Within r2SCAN, PdAl4 (space group Ccce) is found to have a magnetic moment of 0.00 μB per atom. Within HSE06, with r2SCAN's spin-orbit correction, Ca2LaGa3O8 (space group Pmc21) (wavelength: 193, thickness: 2000, diameter: 80, bias: 5, gap: HSE06, bands: semilocal) is found to have a calculated photodiode band gap of 4.54 eV. Within r2SCAN, the (001) facet of MgH<sub>2</sub> (space group Cmce, orthorhombic) is found to have an E<sub>vac</sub> − E<sub>VBM</sub> of 6.85 eV. Within r2SCAN+U, Cu<sub>3</sub>WO<sub>6</sub> (space group Pa-3, cubic) (temperature: 300) is found to have a 4-phonon to total scattering rate ratio τ<sub>4ph</sub>⁻¹/τ<sub>tot</sub>⁻¹ for heat-carrying modes (phonon BTE, r2SCAN+U, 300 K) of 19.4 % and a phonon mean free path at 50% cumulative lattice thermal conductivity at 300 K (BTE, r2SCAN+U) of 31.4 nm. Ti<sub>3</sub>MoN<sub>4</sub> (space group Pm-3m, cubic) was studied in time-dependent r2SCAN, where its main peak position of the TDDFT energy-loss function equals 25.7 eV. Within r2SCAN+rVV10, MoOs<sub>3</sub>Al<sub>2</sub> (space group P-3m1, trigonal) is found to have a formation energy of -0.32 eV atom⁻¹. The (10-11) facet of W<sub>2</sub>B<sub>3</sub> (space group R-3m, rhombohedral) was studied in r2SCAN+rVV10, where its WF equals 4.39 eV. PbCuOSe (space group P4/nmm, tetragonal) was studied in r2SCAN, where its smallest principal plasma frequency ħω_p equals 1.30 eV, its second-largest principal plasma energy ħω_p as a fraction of the largest equals 1, its integrated solar absorptance A<sub>sol</sub> of an optically flat surface equals 67 %, its daylight transmittance at a film thickness of 200 nm equals 7 %, its plasmonic FOM (−Re ε/Im ε) at 555 nm equals 0.00 and its reflectance R at λ = 555 nm equals 14 %. Within r2SCAN+rVV10, Ti3RuRh2SiP2 (space group Amm2) is found to have a magnetic moment of 0.00 μB per atom. Within Boltzmann equation in r2SCAN, CsNbMoTe<sub>4</sub> (space group Pbcm, orthorhombic) (temperature: 300) is found to have an average lattice thermal conductivity at 300 K from the Boltzmann transport equation with r2SCAN of 1.96 W/m·K, a lattice thermal conductivity along the least conductive direction at 300 K (BTE, r2SCAN) of 0.52 W/m·K, a κ<sub>L</sub> anisotropy (max/min) at 300 K from the r²SCAN phonon BTE of 5.47, a r2SCAN BTE mode-averaged phonon linewidth normalized by frequency at 300 K of 1.10 % and a relative coherence contribution to the lattice thermal conductivity at 300 K (BTE, r2SCAN) of 4.00 %. Zn<sub>7</sub>Ga<sub>24</sub>O<sub>4</sub>N<sub>26</sub> (space group Imm2, orthorhombic) was studied in r2SCAN, where its cell volume per atom equals 12.9 Å3/atom. Within HSE06, Tl<sub>2</sub>In<sub>2</sub>Ga<sub>2</sub>Te<sub>9</sub> (space group P-4, tetragonal) is found to have a calculated band gap E<sub>g</sub> of 1.31 eV. Within r2SCAN, rock-salt CdTe (no spin) is found to have a mass density of 7.08 g/cc, an energy of cohesion of 2.07 eV atom⁻¹ and a density of states at the Fermi level of 0.425 per eV per atom. In the lab, CdTe (F-43m) shows a cohesive energy of 2.06 eV per atom (heats of formation). In the lab, CdTe (cubic, F-43m) shows a density of 5.85 g/cm³. Within r2SCAN, the (10-10) facet of WRe<sub>2</sub>C<sub>2</sub> (space group P6<sub>3</sub>/mmc, hexagonal) is found to have a WF of 5.11 eV. Within r2SCAN+U, TlBiNiMnO<sub>6</sub> (space group P-1, triclinic) is found to have an incompressibility of 174 GPa. YIn<sub>2</sub>N<sub>3</sub> (space group Cmc2<sub>1</sub>, orthorhombic) was studied in HSE06, where its HSE06 hole complexity factor equals 1.9, its smallest principal hole effective mass (HSE06) equals 2.67 m_0, its maximum effective mass of holes over all directions with the HSE06 hybrid functional equals 8.01 m_0, its min[E<sub>VB1</sub>(k) − E<sub>VB2</sub>(k)] for the top two valence bands near the VBM (HSE06) equals 0.06 eV, its assured hole Fermi surface complexity factor (HSE06) equals 0.8 and its assured hole density-of-states effective mass (HSE06) equals 2.62 m_0. Within HSE06, KP3 (space group R3) is found to have a cell volume per atom of 32.4 Å3/atom. Within r2SCAN+U, K2MgV2O7 (space group P-421m) is found to have a G of 20 GPa and an E of 51 GPa. Within r2SCAN+D4, LiZrTe<sub>2</sub> (space group P-3m1, trigonal) is found to have a mass density of 5.91 g/cc, an energy relative to competing phases of 5 meV per atom and a density of states at the Fermi level of 0.49 per eV per atom. Within r2SCAN, PdPtS2 (space group Pmna) is found to have a G of 29 GPa and an E of 80 GPa. The (133) facet of VW<sub>4</sub>Mo<sub>4</sub> (space group Fmmm, orthorhombic) was studied in r2SCAN, where its WF equals 4.67 eV. Cs<sub>3</sub>Ag<sub>2</sub> (space group C2/m, monoclinic) was studied in PBEsol, where its magnetic moment equals 0.00 μB per atom. The (001) facet of HgZn<sub>2</sub>Be<sub>7</sub>Te<sub>10</sub> (space group P-4m2, tetragonal) was studied in r2SCAN+rVV10, where its surface energy equals 0.50 J/m2. Within r2SCAN+rVV10, KNaAuSb (space group Pmmn, orthorhombic) is found to have a formation energy of -0.52 eV atom⁻¹.